crystal & symmetry & case & theory & remark & result \\
\hline
BCl2* on B-precovered Mo(110), 23.2 B nm⁻² & - & supercell area of 1.12 nm² & rev-vdW-DF2 & this method missed its lab check on clean surfaces & formation energy E_f with respect to gaseous HCl, BH3 and H2 -2.86 eV \\
HfZrO4 & P-1 & Zr-site Sb, alloy with an ordered atomic arrangement & HSE06 & the host's gap may be too narrow; this method missed its lab check & charge-state transition level (−/+) referenced to the VBM 3.20 eV; charge-state transition level (−/+) under the CBM 2.25 eV \\
3C-SiC & - & missing Si atom, energetically preferred configuration in each charge state & r2SCAN & the spin is unsure; not checked against measurements & defect relaxation volume for q = 0 3.4 Å^3; minimum dE_f/dε over defect orientations for biaxial tensile strain in the (001) plane, charge state 0 -91 meV/%; biaxial strain coefficient of the defect formation energy ((001) plane, tensile positive), highest value over all orientations, charge state 0 -51 meV/%; dE_f/dε for uniaxial stress ∥ [110] (ε > 0 in tension, q = 0, min. over orientations) -49 meV/%; rate of change of the formation energy with uniaxial-stress tensile strain along [110], q = 0, highest value over orientations -27 meV/% \\
t-ZrO2 & - & O-site As & r2SCAN with HSE06 band edges & an unsure finite-size correction; the host's gap may be too narrow; this method missed its lab check & charge-state transition level (5+/7+) referenced to the VBM 3.08 eV; charge-state transition level (5+/7+) under the CBM 2.63 eV; charge-state transition level (+/5+) referenced to the VBM 3.29 eV; charge-state transition level (+/5+) under the CBM 2.42 eV \\
P42/nmc tetragonal ZrO2 containing 6.25% titanium on the metal sites & - & coherent with the (001) plane of the polar phase at -2% biaxial strain, in its own most stable orientation, one SQS supercell (Zr30Ti2O64) & PBEsol & the same calculation in r2SCAN+rVV10 missed its lab check & mean static relative permittivity at constant strain 42.2; out-of-plane static k value at fixed strain (4-fold axis perpendicular to the film plane) 20.0; lowest principal static dielectric constant at constant strain 20.0; second-largest principal static permittivity at constant strain 48.2; largest principal static dielectric constant at fixed strain 58.5 \\
freestanding 1T-SnS2 monolayer with one Au adatom & - & - & rev-vdW-DF2 & - & ground-state charge for electron chemical potential at midgap 1 e \\
gaseous WO(NMe2)2 & - & name: bis(dimethylamido)oxotungsten & binary-encounter-Bethe (BEB) theory on Hartree-Fock orbitals with an ωB97M-V threshold & not checked against measurements; Hartree-Fock's electronic state may differ from DFT's & total electron ionization cross section at 8 eV 0.534 Å²; total electron ionization cross section at 10 eV 1.21 Å²; total electron ionization cross section at 12 eV 2.12 Å²; total electron ionization cross section at 15 eV 3.82 Å²; total electron ionization cross section at 20 eV 8.03 Å²; total electron ionization cross section at 30 eV 14.6 Å² \\
Ta_Si in Mo3Si(110) (Si-terminated, top-plane site) & - & - & r2SCAN+rVV10 on rescaled rev-vdW-DF2 geometries & the same calculation in rev-vdW-DF2 missed its lab check on pure metals & Ta_Si defect formation energy with chemical potentials from solid Ta and solid Si 2.57 eV; impurity segregation energy, E(this site) − E(same site type 3.2 Å deep) 0.73 eV \\
an O vacancy with added H near the interface of amorphous SiO2 on amorphous InGaZnO4 & - & 0.3 Å into the amorphous SiO2 from interface 1 & HISS & one site in one model; a nearby site is lower; a lower state of another sort isn't counted; the passivant doesn't stay bonded at the defect; its depth differs with its charge; not checked against measurements & passivation reaction energy at the midgap Fermi level of amorphous InGaZnO4, chemical potential set by H2 molecules (negative if exothermic) -1.48 eV \\
vacant O site near the junction of SiO2 with the (110) surface of Si & - & in a-SiO2 0.6 Å from interface 2, at a site bound to 2 Si, Fermi energy at the Si valence-band edge, against the isolated O2 molecule & r2SCAN & one site in one model; not checked against measurements & formation energy (q = +1) 7.28 eV; formation energy (q = 0) 4.56 eV \\
a free-standing (110) film of 8 cation layers cut from monoclinic (P21/c) HfO2 & - & with 3 × (O replaced by NH) on each face per 38 Å² cell & one-shot HSE06 on r2SCAN+rVV10 orbitals and geometries & not checked against measurements & surface energy σ (mean of both faces, relative to the crystal and free NH3 and H2O at 0 K) 2.9 J m-2; E − E_ref (ref.: bulk monoclinic P21/c with isolated NH3 and H2O at 0 K) 864.4 meV per cation; ΔE_rxn of the bare slab with NH3, evolving H2O, per O exchanged for NH (negative if exothermic) 1.111 eV \\
amorphous ternary oxide containing indium and zinc in a mole ratio of 1 to 5 & - & Zn atom (neighbours O at 1.96, 2.00 and 2.01 Å; H at 1.70 Å; nearest metal Zn at 2.87 Å; 1.7 Å from the defect) at an O vacancy holding one H (charge +1; as H on metal; the missing O was bonded to 1 In and 4 Zn; nearest metals Zn at 1.8 Å, Zn at 2.2 Å, In at 2.2 Å, Zn at 2.6 Å and Zn at 2.7 Å) & LAK ΔSCF on r2SCAN geometries & not checked against measurements; a learned potential made the glass; without the cell's charged background, about 0.2 eV higher per unit of positive charge & zinc 2p core-level binding energy minus its mean value in the film without defects 0.26 eV \\
CF3⁻ loss from TeH(CF3)⁻ to form TeH in the gas phase & - & - & ωB97M-V//ωB97X-D3(BJ) & not checked against measurements & 0 K dissociation energy 1.00 eV \\
loss of one H atom from adsorbed CH3C(O)CHCCH to the Al/Ir-terminated IrAl(110) surface, leaving CH2C(O)CHCCH* and H* & - & - & harmonic transition-state theory on rev-vdW-DF2 & this method missed its lab check on barriers & log₁₀ of the forward rate constant kf (s⁻¹) at 200 °C 3.9; log₁₀ of the forward rate constant kf (s⁻¹) at 300 °C 5.4; log₁₀ of the forward rate constant kf (s⁻¹) at 400 °C 6.4; common logarithm of the rate constant of the back reaction in s⁻¹ per site, at 300 °C and unit coverages 3.7 \\
Mo3Al & Pm-3n & free-standing 0.68 nm thick (100) film, 5 atomic layers, both faces Al/Mo-terminated & PBEsol on rescaled r2SCAN geometries & this method missed its lab check on elements' work functions & work function Φ 4.69 eV \\
Cu substituting for Si at the Σ13 (510)[001] symmetric tilt grain boundary in diamond-cubic Si & - & charge 0, GB area of 1.51 nm² per solute atom & r2SCAN & not checked against measurements & solute segregation energy to the lowest-energy site from a substitutional site in bulk Si (negative if bound) -0.79 eV \\
InGaZnO4 quenched into the amorphous state at 3 K ps⁻¹ & - & O atom (bonded to 1 In, 1 Ga and 1 Zn at 1.86 to 2.08 Å), undefected host, quenched structure no. 3 & r2SCAN & such values missed their lab check; a learned potential made the glass & ¹⁷O QCC (C_Q) 4.38 MHz; η (EFG) 0.29 \\
LaPd & Cmcm & orientation-averaged, single crystal, diffuse surface scattering (p = 0) & r2SCAN + spin-orbit coupling + a Boltzmann size-effect model & not checked against measurements; its bulk resistivity comes from a calculation that missed its lab check & 295 K resistivity of a square nanowire, 5 nm × 5 nm cross-section 50.6 μΩ-cm; 295 K resistivity of a square nanowire, 10 nm × 10 nm cross-section 36.9 μΩ-cm; 295 K resistivity of a square nanowire, 20 nm × 20 nm cross-section 30.2 μΩ-cm; 295 K resistivity of a square nanowire, 50 nm × 50 nm cross-section 26.5 μΩ-cm \\
free pair of neutral oxygen and tellurium atoms & - & spin treatment: unrestricted, state: lowest found & scalar-relativistic r2SCAN & - & ⟨S²⟩(R = 1.1 Å) 2.01; ⟨S²⟩(R = 1.2 Å) 2.01; ⟨S²⟩(R = 1.3 Å) 2.01; ⟨S²⟩(R = 1.4 Å) 2.01; ⟨S²⟩(R = 1.5 Å) 2.01; ⟨S²⟩(R = 1.6 Å) 2.01 \\
CaF2-type PtGa2 & - & orientation-averaged, single crystal, diffuse surface scattering (p = 0) & r2SCAN + a Boltzmann size-effect model & not checked against measurements; its bulk resistivity comes from a calculation that missed its lab check & 295 K resistivity of a square nanowire, 5 nm × 5 nm cross-section 26.5 μΩ-cm; 295 K resistivity of a square nanowire, 10 nm × 10 nm cross-section 18.4 μΩ-cm; 295 K resistivity of a square nanowire, 20 nm × 20 nm cross-section 14.4 μΩ-cm; 295 K resistivity of a square nanowire, 50 nm × 50 nm cross-section 12.1 μΩ-cm \\
gas-phase reaction Co(acac)3 + H2O → Co(OH)(acac)2 + Hacac & - & acac: acetylacetonato & PBE0-D3(BJ) & not checked against measurements; a ground state's spin is unsure & reaction enthalpy change, ΔH_rxn (298 K) 99.0 kJ mol⁻¹; ΔS_rxn at 298 K and 1 bar 94 J/(mol K) \\
the gas-phase oxidative addition IrCl3 + NH3 → IrH(NH2)Cl3 & - & - & r2SCAN-D4//ωB97X-D3(BJ) & the same calculation in ωB97M-V missed its lab check on transition metals' reaction enthalpies; a ground state's spin is unsure; strong spin-orbit coupling is left out & enthalpy change from reactants to products at 298 K -62.8 kJ mol⁻¹ \\
Ir(111), with a quarter layer of O in fcc hollows (2×2) & - & C atom (in C2F3O2; bonded to 3 F and C) of reacted CF3COOH (split into C2F3O2 (on Ir) and H (on O)), coverage 0.98 per nm² & r2SCAN on r2SCAN+rVV10 geometries & other products may be lower & ground-state Bader charge of C 1.93 e; QTAIM charge of C in the presence of the core hole, including the hole's charge 0.90 e; Bader electrons gained by the adsorbate upon core-hole creation (overestimates the charge transfer) 0.58 \\
silicon (amorphous, hydrogenated, 10 at.% H, cell formula H12Si108) & - & reaction Si-Si + H2O → Si-OH + H-Si of one molecule with one Si-Si bond, representative site, bond length 2.37 Å, first shell of attacked Si: 4 Si, first shell of leaving Si: 4 Si at 90°, 96°, 116° to the bond & PBE0-D3(BJ) on r2SCAN+rVV10 geometries & the same calculation in r2SCAN+rVV10 missed its lab check on reaction energies; a learned potential made the glass; some cells of the glass have a lower form & overall reaction energy from the free gas molecule and guest-free glass to the product (negative if downhill) 0.08 eV \\
the reaction SiO* → O* + Si* on Al/Sc-terminated Al3Sc(111) & - & - & optB88-vdW//rev-vdW-DF2 & the same calculation in rev-vdW-DF2 missed its lab check & intrinsic activation energy of the surface step, from the adsorbed reactant 0.09 eV; transition-state energy relative to the gas-phase reactant -2.51 eV \\
beta-Ga2O3 & C2/m & Ga-site Er, uncharged, at the octahedral gallium position & HSE06 & - & on-site force constant of Er along the softest direction 14.9 eV/Å²; on-site force constant of Er along the intermediate principal axis 20.8 eV/Å²; largest eigenvalue of the on-site force-constant matrix of Er 24.0 eV/Å² \\
distorted cubic TaN(100) without adsorbates & - & surface Ta atom (bonded to 5 N, and to P of the adsorbate; 0.6 Å below the adsorbate-free surface's top heavy atom) beside intact adsorbed PH3, adsorption density 0.65 nm⁻² & RPBE ΔSCF on r2SCAN+rVV10 geometries & its lab check passed, but had no case like this; the thin slab distorts; the surface is metastable, as it has a lower form; the slab is probably too thin, so it may be 0.4 eV off; its calibration, in a metal, may not carry over & Ta 4f7/2 XPS peak position on a Fermi-referenced binding-energy scale calibrated with one measured line 23.67 eV \\
surface decomposition of H2O* to OH* + H* on the Si termination of tetragonal-phase WSi2(112) & - & - & RPBE//rev-vdW-DF2 & not checked against measurements & reaction energy with each species adsorbed separately -1.53 eV \\
monoclinic P21/c Hf0.5Zr0.5O2 co-doped with La (12.5%) and Ta (12.5%) on the cation sublattice & - & zero stress, one Hf12Zr12La4Ta4O64 special quasirandom structure (SQS) & r2SCAN+rVV10 & - & average Born effective charge of La 4.30 e; average Born effective charge of Hf 5.24 e; average Born effective charge of Zr 5.30 e; average Born effective charge of Ta 6.29 e; average Born effective charge of O -2.64 e \\
gaseous Bi(NH2) & - & name: amidobismuth & binary-encounter-Bethe (BEB) theory on Hartree-Fock orbitals with an ωB97M-V threshold & not checked against measurements & total electron ionization cross section at 8 eV 0.105 Å²; total electron ionization cross section at 10 eV 0.802 Å²; total electron ionization cross section at 12 eV 1.64 Å²; total electron ionization cross section at 15 eV 2.91 Å²; total electron ionization cross section at 20 eV 4.57 Å²; total electron ionization cross section at 30 eV 6.56 Å² \\
acid hydrolysis of the Si–N bond in the silicon nitride cluster model Si(NH2)3-NHSi(OH)3 by H3O⁺ in aqueous solution & - & 3 additional explicit water molecules, 1 M etchant, associative mechanism & ωB97M-V/SMD//B3LYP-D4 & this method missed its lab check & relative Gibbs energy of TS4 (3 H transfers, 25 °C, separated reactants taken as zero) -10.7 kJ mol⁻¹; free energy of the adduct INT4 relative to the isolated reactants at 25 °C -50.0 kJ mol⁻¹; TS5 Gibbs free energy w.r.t. reactants at infinite separation (H transfer, 25 °C) -39.5 kJ mol⁻¹; relative free energy ΔG of the adduct IM5 at 25 °C (separated reactants taken as zero) -45.9 kJ mol⁻¹; ΔG(TS6, Si–N cleavage) vs. separated reactants at 25 °C -30.3 kJ mol⁻¹; G_rel of the product complex (25 °C, reference: infinitely separated reactants) -133.6 kJ mol⁻¹ \\
CHCHCHCHC* → CHCHCH* + CHC* over the Si-terminated (011) facet of PtSi (b < a < c) & - & - & harmonic transition-state theory on optB88-vdW//rev-vdW-DF2 & the same calculation in rev-vdW-DF2 missed its lab check on barriers & common logarithm of the rate constant of the back reaction in s⁻¹ per site, at 300 °C and unit coverages 2.1 \\